formula & symmetry & system & theory & remark & result \\
\hline
RbFeO6I & P312, no. 149 & - & HSE06 & - & c 6.423 Å; calculated density 4.340 g/cm^3; average nearest-neighbour interatomic distance 1.988 Å; shortest Fe–neighbor distance in the first coordination shell 1.881 Å; maximum first-shell bond length around iron 1.881 Å \\
Mn3Co2Ni7 & Pmmm, no. 47 & under uniaxial strain of -2.25% in the [100] direction, other dimensions fixed & PBEsol & - & average DOS within approximately ±0.4 eV of the Fermi level 1.282 states/eV per atom; spin polarization near EF 22.93 %; maximum local spin moment 2.732 μ_B; strain energy 4.787 meV per atom; uniaxial normal stress (compression negative) -6.752 GPa \\
Sr2Ni2As2N & C2/m, no. 12 & uniaxial strain ε = -1% along [001] & r²SCAN & - & unit-cell parameter a 11.58 Å; unit-cell edge length b 3.975 Å; c 6.980 Å; calculated density 5.773 g/cm^3; average nearest-neighbour interatomic distance 2.206 Å; shortest As–neighbor distance in the first coordination shell 2.358 Å \\
Zr2GeC MAX phase & P6_3/mmc, no. 194 & - & AM05 & - & V/N 16.1 Å³/atom \\
Ti2Se & P6_3/mmc, no. 194 & in the unit cell of Hf2Se & r²SCAN & - & average nearest-neighbour interatomic distance 2.756 Å; mean bond length between the Ti site and its 6 nearest neighbours 2.892 Å \\
IrAgNi2Al4 & I4mm, no. 107 & - & LDA & - & V/N 13.0 Å³/atom \\
TaWSSe3 & P-3m1, no. 164 & at 8 GPa & r2SCAN+D3(BJ) & - & average DOS within approximately ±0.4 eV of the Fermi level 0.323 states/eV per atom \\
MoW3Se7Te & P3m1 & - & LDA & doubtful: it includes the strain energy of another functional's geometry & formation enthalpy -0.57 eV/atom \\